Simulation summary

Task: estimate the HSE06 result for tetragonal AgGeBO4 in I-4.
Answer: electronic dielectric constant 3.15, refractive index 1.77, n_max − n_min 0.029, below-bandgap Fresnel reflectance 0.078 and electronic polarizability α_e 8.32 Å³ per formula unit

Q: What does r²SCAN give for monoclinic BeNa2B2O5 in C2/c?
A: The highest polar LO phonon frequency is 1517 cm-1.

Task: estimate the r²SCAN + spin-orbit coupling result for valence-band holes in tetrarooseveltite (bismuth orthoarsenate).
Answer: Seebeck coefficient at 600 K and a carrier concentration of 1e+18 cm⁻³ 729 μV K⁻¹, Seebeck coefficient at 600 K and a carrier concentration of 1e+19 cm⁻³ 531 μV K⁻¹, Seebeck coefficient at 600 K and a carrier concentration of 1e+20 cm⁻³ 334 μV K⁻¹ and Seebeck coefficient at 600 K and a carrier concentration of 1e+21 cm⁻³ 151 μV K⁻¹

Task: estimate the r²SCAN+U and HSE06 result for monoclinic Fe3MnTe4 in Cm.
Answer: ε(0) 9.2

Task: estimate the r²SCAN result for Ti3P-type Nb3Si.
Answer: one-dimensional rms displacement of Nb atoms at 298 K 0.064 angstrom and one-dimensional rms displacement of Si atoms at 298 K 0.067 angstrom

Q: What does HSE06 + spin-orbit coupling give for holes in BaSn3Te4 in Cmmm?
A: The Seebeck coefficient at 900 K and a carrier concentration of 1e+18 cm⁻³ is 102 μV K⁻¹, the Seebeck coefficient at 900 K and a carrier concentration of 1e+19 cm⁻³ is 371 μV K⁻¹, the Seebeck coefficient at 900 K and a carrier concentration of 1e+20 cm⁻³ is 245 μV K⁻¹ and the Seebeck coefficient at 900 K and a carrier concentration of 1e+21 cm⁻³ is 117 μV K⁻¹.

Q: What does HSE06 + spin-orbit coupling give for holes in AuO in C2/c?
A: The Seebeck coefficient at 900 K and a carrier concentration of 1e+18 cm⁻³ is 21 μV K⁻¹, the Seebeck coefficient at 900 K and a carrier concentration of 1e+19 cm⁻³ is 26 μV K⁻¹, the Seebeck coefficient at 900 K and a carrier concentration of 1e+20 cm⁻³ is 66 μV K⁻¹ and the Seebeck coefficient at 900 K and a carrier concentration of 1e+21 cm⁻³ is 99 μV K⁻¹.

Task: estimate the r²SCAN result for MgZnO2 in Pmc21.
Answer: average on-site harmonic force constant for magnesium 217 N/m, average on-site harmonic force constant for zinc 178 N/m and average on-site harmonic force constant for oxygen 209 N/m